Calculated properties

1. orthorhombic FeTeS (space group Pmn2₁, #31), calculated at 300 K: DFT (r2SCAN) 50% thermal conductivity accumulation frequency 78 cm-1, 90% thermal conductivity accumulation frequency 158 cm-1
2. monoclinic Sr₃CaCu₂O₆ (space group Cm, #8), calculated at 300 K: DFT (r2SCAN) 50% thermal conductivity accumulation frequency 72 cm-1, 90% thermal conductivity accumulation frequency 181 cm-1
3. orthorhombic Ba₂MnAs₂ (space group Ibam, #72), calculated at 600 K: r²SCAN+rVV10 50% thermal conductivity accumulation frequency 36 cm-1, 90% thermal conductivity accumulation frequency 90 cm-1
4. orthorhombic BaSrMgSbAs (space group Cmc2₁, #36), calculated at 300 K: r²SCAN+rVV10 50% thermal conductivity accumulation frequency 39 cm-1, 90% thermal conductivity accumulation frequency 95 cm-1
5. helvite (Be₃Mn₄Si₃O₁₂S), calculated at 600 K: r²SCAN+U 50% thermal conductivity accumulation frequency 56 cm-1, 90% thermal conductivity accumulation frequency 130 cm-1
6. tetragonal samarium vanadate (SmVO₄) (space group I4₁/amd, #141), calculated at 300 K: DFT (r2SCAN) 50% thermal conductivity accumulation frequency 62 cm-1, 90% thermal conductivity accumulation frequency 162 cm-1
7. trigonal InGeO₃ (space group P3̄1m, #162), calculated at 600 K: DFT (r2SCAN) 50% thermal conductivity accumulation frequency 49 cm-1, 90% thermal conductivity accumulation frequency 138 cm-1
8. tetragonal pentaniobium trisilicide (Nb₅Si₃) (space group I4/mcm, #140), calculated at 300 K: DFT (r2SCAN) 50% thermal conductivity accumulation frequency 98 cm-1, 90% thermal conductivity accumulation frequency 172 cm-1
9. rhombohedral BiSc(BO₃)₂ (space group R3̄, #148), calculated at 600 K: DFT (r2SCAN) 50% thermal conductivity accumulation frequency 63 cm-1, 90% thermal conductivity accumulation frequency 314 cm-1
10. rhombohedral Sr₃US₆ (space group R3̄c, #167), calculated at 600 K: r²SCAN+rVV10 50% thermal conductivity accumulation frequency 37 cm-1, 90% thermal conductivity accumulation frequency 177 cm-1
11. Gd3ONSe2 (space group C2/m), at 600 K: DFT (r2SCAN) 50% thermal conductivity accumulation frequency 49 cm-1, 90% thermal conductivity accumulation frequency 149 cm-1
12. monoclinic lanthanum vanadate, calculated at 600 K: DFT (r2SCAN) 50% thermal conductivity accumulation frequency 58 cm-1, 90% thermal conductivity accumulation frequency 394 cm-1